Computed values

1. In<sub>2</sub>RhSc [I4/mmm]: r2SCAN mean Bader charge (Sc) 1.52 e, mean Bader charge (Rh) -1.11 e, mean Bader charge (In) -0.20 e
2. CrNi14Ir [Amm2]: r2SCAN mean Bader charge (Cr) 0.88 e, mean Bader charge (Ni) -0.01 e, mean Bader charge (Ir) -0.76 e
3. Sc3Ga2Ge3 [I4cm]: r2SCAN mean Bader charge (Sc) 1.49 e, mean Bader charge (Ga) -0.42 e, mean Bader charge (Ge) -1.21 e
4. HfAg<sub>3</sub>Te<sub>4</sub> [P-43m]: r2SCAN+rVV10 mean Bader charge (Ag) 0.01 e, mean Bader charge (Hf) 1.73 e, mean Bader charge (Te) -0.44 e
5. NpSb<sub>2</sub> [Cmce]: r2SCAN+rVV10 mean Bader charge (Np) 1.41 e, mean Bader charge (Sb) -0.71 e
6. AuCoCa<sub>2</sub>N [P4/mmm]: r2SCAN mean Bader charge (Ca) 1.39 e, mean Bader charge (Co) 0.15 e, mean Bader charge (Au) -1.36 e, mean Bader charge (N) -1.58 e
7. Ba2Pd3As3 [Immm]: r2SCAN mean Bader charge (Ba) 1.31 e, mean Bader charge (Pd) -0.36 e, mean Bader charge (As) -0.52 e
8. urea (CH4ON2) [P-421m]: r2SCAN+rVV10 mean Bader charge (C) 2.03 e, mean Bader charge (H) 0.49 e, mean Bader charge (O) -1.31 e, mean Bader charge (N) -1.33 e
9. PbSe [Pm-3m]: r2SCAN+rVV10 mean Bader charge (Pb) 0.92 e, mean Bader charge (Se) -0.92 e
10. V12MnSi3 [Pmmm]: r2SCAN mean Bader charge (V) 0.47 e, mean Bader charge (Mn) -1.14 e, mean Bader charge (Si) -1.48 e
11. La2Cu5Al5 [Pmmm]: r2SCAN mean Bader charge (La) 1.41 e, mean Bader charge (Cu) -1.10 e, mean Bader charge (Al) 0.53 e
12. RhAu3Zn7 [Cmcm]: r2SCAN mean Bader charge (Rh) -0.65 e, mean Bader charge (Au) -0.68 e, mean Bader charge (Zn) 0.38 e
13. PbBa<sub>4</sub>Se<sub>5</sub> [I4]: r2SCAN+rVV10 mean Bader charge (Ba) 1.44 e, mean Bader charge (Pb) 0.92 e, mean Bader charge (Se) -1.33 e
14. TaZr<sub>2</sub>Ca<sub>3</sub>N<sub>6</sub> [C2/m]: r2SCAN mean Bader charge (Ca) 1.40 e, mean Bader charge (Zr) 2.25 e, mean Bader charge (Ta) 2.47 e, mean Bader charge (N) -1.86 e
15. Ga<sub>5</sub>Pt [I4/mcm]: r2SCAN mean Bader charge (Pt) -1.37 e, mean Bader charge (Ga) 0.27 e
16. SrNiC<sub>2</sub>O<sub>6</sub> [R-3]: r2SCAN+U mean Bader charge (Sr) 1.70 e, mean Bader charge (Ni) 1.44 e, mean Bader charge (C) 2.36 e, mean Bader charge (O) -1.31 e
17. ordered Ba<sub>0.1875</sub>Sr<sub>0.75</sub>Ca<sub>0.0625</sub> [P4/mmm]: r2SCAN mean Bader charge (Ba) 0.47 e, mean Bader charge (Sr) -0.01 e, mean Bader charge (Ca) -1.29 e
18. USbAs [P4/nmm]: r2SCAN mean Bader charge (U) 1.65 e, mean Bader charge (Sb) -0.39 e, mean Bader charge (As) -1.26 e
19. Ru<sub>4</sub>Bi<sub>3</sub>CaO<sub>14</sub> [C2]: r2SCAN mean Bader charge (Ca) 1.62 e, mean Bader charge (Bi) 2.01 e, mean Bader charge (Ru) 1.93 e, mean Bader charge (O) -1.10 e
20. Sc3RuZn8 [R3m]: r2SCAN mean Bader charge (Sc) 1.49 e, mean Bader charge (Ru) -0.84 e, mean Bader charge (Zn) -0.45 e
21. C<sub>2</sub>H<sub>3</sub>MnN<sub>9</sub>O [P2<sub>1</sub>/c]: r2SCAN+rVV10 mean Bader charge (Mn) 1.54 e, mean Bader charge (C) 1.61 e, mean Bader charge (O) -1.27 e, mean Bader charge (N) -0.59 e, mean Bader charge (H) 0.59 e
22. Ti<sub>6</sub>BaO<sub>12</sub> [P-1]: r2SCAN+U mean Bader charge (Ba) 1.70 e, mean Bader charge (Ti) 2.28 e, mean Bader charge (O) -1.28 e
23. Ga<sub>6</sub>ScY [P-6m2]: r2SCAN mean Bader charge (Y) 1.54 e, mean Bader charge (Sc) 1.49 e, mean Bader charge (Ga) -0.50 e
24. AlSc<sub>3</sub>O<sub>6</sub> [Cmc2<sub>1</sub>]: r2SCAN mean Bader charge (Sc) 2.11 e, mean Bader charge (Al) 2.54 e, mean Bader charge (O) -1.48 e